| Formula | Symmetry | Case | Theory | Remark | Result |
|---|---|---|---|---|---|
| single oxygen vacancy near the interface between (100)-oriented orthorhombic Hf0.5Zr0.5O2 and the amorphous Al2O3 beneath it | - | 5.9 Å into the orthorhombic Hf0.5Zr0.5O2 from interface 1, total charge 0, reaction: among the atoms of the O vacancy + H2, a step that breaks Zr-H and Hf-H and forms Hf-H | r²SCAN | one path at one site in one model; a more direct path may be much lower; a doubtful saddle; no saddle lies above both ends; not checked against measurements | reverse barrier 0.84 eV |
| C | Fd-3m | W on C's site, net spin 0 μB at charge +2 and 1 μB at charge +1 | HISS + one-dimensional multiphonon theory with HSE06 coupling | such values missed their lab check badly, and real capture can be far faster | hole trapping cross-section at 300 K, direct multiphonon mechanism, trap charge +1 before capture 4.9e-22 cm² |
| Mo2C | Pbcn | ζ-Fe2N-type structure, axes a < c < b, in shear on (010) along [100], other stresses relaxed | r²SCAN | not checked against measurements; in r2SCAN an instability sets in before the peak | engineering shear strain at peak shear stress 24.5 % |
| the aqueous cleavage of the Si-O bond of Si(CH2OH)(OH)2-OSiH3 (a cluster model of a low-k film or a silane's monolayer) by HF | - | 3 further explicit waters, etchant at 1 mol/L, associative path | ωB97M-V/C-PCM//B3LYP-D4 | this method missed its lab check | ΔG of the reactant complex vs. separated reactants (25 °C) 17.6 kJ mol⁻¹; G(TS1) − G(separated reactants) for Si–F formation at 25 °C 63.5 kJ mol⁻¹; Gibbs free energy of the first intermediate (adduct) relative to the separated reactants at 25 °C 46.3 kJ mol⁻¹; ΔG(TS2, 2 H transfers) vs. separated reactants at 25 °C 43.6 kJ mol⁻¹; Gibbs free energy change from the separated reactants to the second intermediate, an adduct, at 25 °C 35.3 kJ mol⁻¹; free energy of the third transition state (Si-O bond breaking) with respect to the isolated reactants at 25 °C 41.8 kJ mol⁻¹ |
| aqueous complex formation ([Ge(H2O)4]^2+ + C2H4NO2^- = [Ge(C2H5NO2)(OH)(H2O)]^+ + 2 H2O) | - | ligand, in any protonation state: glycinate | DLPNO-CCSD(T)/CBS//B3LYP-D4 plus ωB97M-V/SMD solvation with no outer waters | the same calculation in ωB97M-V/SMD missed its lab check; the method's mean absolute error on like measurements is 9.5 log units | binding constant expressed as log10 K at 25 °C 28.3 |
| intact O2 molecule in the interstitial space of amorphous In–Ga–Zn oxide (In/Ga/Zn = 2/1/1) | - | charge -2, as a peroxide ion, with O bonded to Zn at 2.07 Å, In at 2.27 Å, and O bonded to Ga at 1.99 Å, In at 2.25 Å | r²SCAN | a learned potential made the glass | internuclear separation of the bonded O–O pair 1.487 angstrom; highest harmonic wavenumber of the defect with the host atoms frozen 864 cm⁻¹; mean Bader charge on those oxygen atoms -0.71 e |
| surface reaction Si2H6_ad → SiH3SiH2_ad + H_ad on Si-terminated WSi2(112) (tetragonal phase) in the presence of 12.9 coadsorbed O per nm² | - | 1.24 nm² of surface per periodic cell | harmonic transition-state theory on RPBE//rev-vdW-DF2 | the surface itself rearranges; may include a further rebuilding of the surface | log10 of the backward rate constant in site⁻¹ s⁻¹ at 300 °C and unit coverages 1.1; log10(reaction probability per collision from the gas) at 300 °C, site blocking by the layer ignored -17.2 |
| cubic TaC | No. 225 | Sb diffusing by the vacancy mechanism, replacing tantalum, with a tantalum-site vacancy as its partner | RPBE on r²SCAN geometries | not checked against measurements | E_b(solute–vacancy), with E_b > 0 for attraction 0.10 eV |